Calculated properties

formula	case	functional	remark	result
niobium-doped R3m InGaZnO₄ with a dopant concentration of 3.1×10²¹ cm⁻³ (25% of the zinc sites)	crystal with Ga and Zn in separate layers, periodic array of neutral dopants, at the undoped r2SCAN lattice, no spin-orbit coupling	r²SCAN	the same calculation in HSE06 missed its lab check	rise of the absorption edge (undoped host with as many electrons in rigid bands) 1.984 eV; optical effective mass (undoped host with as many electrons in rigid bands) 0.659 m_e; unscreened plasma energy (undoped host with as many electrons in rigid bands) 2.53 eV
1.85 at.% Bi-substituted Ge (Fd-3m, impurity density 8.1×10²⁰ cm⁻³)	periodic array of neutral dopants, at the undoped r2SCAN lattice, no spin-orbit coupling, conduction band edge taken at L	LAK on r2SCAN geometries	the same calculation in HSE06 missed its lab check; the sampled k-points may miss some valleys	rise of the absorption edge (undoped host with as many electrons in jellium) 0.386 eV; optical effective mass (undoped host with as many electrons in jellium) 0.188 m_e; unscreened plasma energy (undoped host with as many electrons in jellium) 2.44 eV
Sn-doped InAs (F-43m, 5.6×10²⁰ cm⁻³, 3.12% of In sites substituted)	periodic array of neutral dopants, at the undoped r2SCAN+rVV10 lattice, no spin-orbit coupling	LAK on r2SCAN geometries	the same calculation in HSE06 missed its lab check	rise of the absorption edge (undoped host with as many electrons in rigid bands) 1.291 eV; optical effective mass (undoped host with as many electrons in rigid bands) 0.251 m_e; unscreened plasma energy (undoped host with as many electrons in rigid bands) 1.75 eV
Si-doped GaAs (F-43m, 8.1×10²⁰ cm⁻³, 3.7% of As sites substituted)	periodic array of neutral dopants, at the undoped r2SCAN lattice, no spin-orbit coupling	TASK on r2SCAN geometries	the same calculation in HSE06 missed its lab check	rise of the absorption edge 0.414 eV; optical effective mass of the holes 0.403 m_e; unscreened plasma energy 1.67 eV
Hf-substituted ZnO (P63mc, Zn-site dopant fraction 2.78%, dopant concentration 1.2×10²¹ cm⁻³)	periodic array of neutral dopants, at the undoped r2SCAN lattice, no spin-orbit coupling	LAK on r2SCAN geometries	the same calculation in HSE06 missed its lab check	rise of the absorption edge (undoped host with as many electrons in rigid bands) 1.856 eV; optical effective mass (undoped host with as many electrons in rigid bands) 0.561 m_e; unscreened plasma energy (undoped host with as many electrons in rigid bands) 2.40 eV
1.56 at.% B-substituted Ge (Fd-3m, impurity density 6.8×10²⁰ cm⁻³)	periodic array of neutral dopants, at the undoped r2SCAN lattice, no spin-orbit coupling, conduction band edge taken at L	HSE06 on r2SCAN geometries	this method missed its lab check	rise of the absorption edge (undoped host with as many holes in jellium) 0.588 eV; optical effective mass (undoped host with as many holes in jellium) 0.289 m_e; unscreened plasma energy (undoped host with as many holes in jellium) 1.80 eV
Ta-substituted In₂O₃ (Ia-3, 3.12% of In atoms replaced, dopant density 9.5×10²⁰ cm⁻³)	periodic array of neutral dopants, site beside 6 O, at the undoped r2SCAN lattice, site symmetry 2, no spin-orbit coupling	TASK on r2SCAN geometries	the same calculation in HSE06 missed its lab check; another form is close in energy, and other methods may prefer it	rise of the absorption edge (undoped host with as many electrons in rigid bands) 1.623 eV; optical effective mass (undoped host with as many electrons in rigid bands) 0.461 m_e; unscreened plasma energy (undoped host with as many electrons in rigid bands) 2.39 eV
tetragonal SnO₂ (P42/mnm) with 6.25% of the Sn atoms replaced by Mo (1.7×10²¹ cm⁻³)	periodic array of neutral dopants, at the undoped r2SCAN lattice, no spin-orbit coupling	r²SCAN	the same calculation in HSE06 missed its lab check; dopant states pin the Fermi level, so the carrier count is an estimate	rise of the absorption edge (undoped host with as many electrons in rigid bands) 0.248 eV; optical effective mass (undoped host with as many electrons in rigid bands) 0.247 m_e; unscreened plasma energy (undoped host with as many electrons in rigid bands) 0.538 eV
Zn-doped GaAs (F-43m, 3.4×10²⁰ cm⁻³, 1.56% of Ga sites substituted)	periodic array of neutral dopants, at the undoped r2SCAN lattice, no spin-orbit coupling	LAK on r2SCAN geometries	the same calculation in HSE06 missed its lab check	rise of the absorption edge (undoped host with as many holes in rigid bands) 0.281 eV; optical effective mass (undoped host with as many holes in rigid bands) 0.410 m_e; unscreened plasma energy (undoped host with as many holes in rigid bands) 1.07 eV
GaAs (F-43m) with Mg on 6.25% of the Ga sites (1.4×10²¹ cm⁻³)	periodic array of neutral dopants, at the undoped r2SCAN lattice, no spin-orbit coupling	r²SCAN	the same calculation in HSE06 missed its lab check	rise of the absorption edge 0.699 eV; optical effective mass of the holes 0.473 m_e; unscreened plasma energy 2.00 eV
Y-substituted ZnO (P63mc, Zn-site dopant fraction 2.78%, dopant concentration 1.2×10²¹ cm⁻³)	periodic array of neutral dopants, at the undoped r2SCAN lattice, no spin-orbit coupling	LAK on r2SCAN geometries	the same calculation in HSE06 missed its lab check	rise of the absorption edge (undoped host with as many electrons in rigid bands) 1.319 eV; optical effective mass (undoped host with as many electrons in rigid bands) 0.469 m_e; unscreened plasma energy (undoped host with as many electrons in rigid bands) 1.86 eV
Be-doped InAs (F-43m, 6.6×10²⁰ cm⁻³, 3.7% of In sites substituted)	periodic array of neutral dopants, at the undoped r2SCAN+rVV10 lattice, no spin-orbit coupling	r²SCAN	the same calculation in HSE06 missed its lab check	rise of the absorption edge 0.467 eV; optical effective mass of the holes 0.492 m_e; unscreened plasma energy 1.36 eV
InAs (F-43m) with Zn on 3.7% of the In sites (6.6×10²⁰ cm⁻³)	periodic array of neutral dopants, at the undoped r2SCAN+rVV10 lattice, no spin-orbit coupling	LAK on r2SCAN geometries	the same calculation in HSE06 missed its lab check	rise of the absorption edge 0.370 eV; optical effective mass of the holes 0.500 m_e; unscreened plasma energy 1.35 eV
In2O3 (Ia-3) with H on 2.08% of the O sites (9.5×10²⁰ cm⁻³)	periodic array of neutral dopants, at the undoped r2SCAN lattice, no spin-orbit coupling	TASK on r2SCAN geometries	the same calculation in HSE06 missed its lab check	rise of the absorption edge (undoped host with as many electrons in rigid bands) 1.128 eV; optical effective mass (undoped host with as many electrons in rigid bands) 0.397 m_e; unscreened plasma energy (undoped host with as many electrons in rigid bands) 1.82 eV
SnO2 (P42/mnm) with H on 2.08% of the O sites (1.1×10²¹ cm⁻³)	periodic array of neutral dopants, at the undoped r2SCAN lattice, no spin-orbit coupling	r²SCAN	the same calculation in HSE06 missed its lab check	rise of the absorption edge (undoped host with as many electrons in rigid bands) 1.486 eV; optical effective mass (undoped host with as many electrons in rigid bands) 0.405 m_e; unscreened plasma energy (undoped host with as many electrons in rigid bands) 1.98 eV
Si-substituted GaN (P63mc, Ga-site dopant fraction 2.78%, dopant concentration 1.2×10²¹ cm⁻³)	periodic array of neutral dopants, at the undoped r2SCAN lattice, no spin-orbit coupling	HSE06 on r2SCAN geometries	this method missed its lab check	rise of the absorption edge (undoped host with as many electrons in rigid bands) 1.528 eV; optical effective mass (undoped host with as many electrons in rigid bands) 0.446 m_e; unscreened plasma energy (undoped host with as many electrons in rigid bands) 1.94 eV